Simulation summary

Compound, Symmetry, Case, Method, Result
Sr3LaFe2Mo2O12, P-4, -, DFT (r2SCAN), formation energy -2.65 eV per atom
WFe2B3, Cmcm, -, DFT (r2SCAN), magnetic moment 0.00 μB per atom
TaPt3, Pmmn, (101) surface, DFT (r2SCAN), surface energy 2.40 J/m²
LaBi2, P2_1/c, -, r²SCAN+rVV10, shear modulus 28 GPa; Young's modulus 70 GPa
PbDyBi3Si3O13, P6_3, temperature: 300, DFT (r2SCAN), lattice thermal conductivity in its best direction at 300 K by the Boltzmann equation in r2SCAN 0.95 W/(m K); mean lattice thermal conductivity with one isotope of each element at 300 K by the Boltzmann equation in r2SCAN 0.94 W/(m K); share of the heat-carrying phonons' scattering that is by four-phonon collisions at 300 K by the Boltzmann equation in r2SCAN 22.3 %; free path beyond which half of the heat is carried at 300 K by the Boltzmann equation in r2SCAN 13.9 nm; lattice thermal conductivity along a at 300 K by the Boltzmann equation in r2SCAN 0.93 W/(m K); lattice thermal conductivity along b at 300 K by the Boltzmann equation in r2SCAN 0.93 W/(m K)
Y3Th6N8, P-31m, -, "r²SCAN, Reuss's bound at 300 K", Reuss bulk modulus at 300 K by r2SCAN 141.1 GPa
BeAl2S4, Fd-3m, temperature: 300, DFT (r2SCAN), lattice thermal conductivity along c at 300 K by the Boltzmann equation in r2SCAN 14.25 W/(m K)
BTe, P6_3/mmc, -, HSE06+D3, theoretical least direct gap 3.02 eV; density 5.89 g/cm³; energy above competing phases 157 meV/atom
TlMg2SbO6, R-3, -, r²SCAN+rVV10, magnetic moment 0.00 μB per atom
MgSiAs2, P41212, -, DFT (r2SCAN), magnetic moment 0.00 μB per atom
Cu5Zn3Al3, P3m1, -, DFT (r2SCAN), bulk modulus 125 GPa
BaLaSiN3, Cmce, -, DFT (r2SCAN), magnetic moment 0.00 μB per atom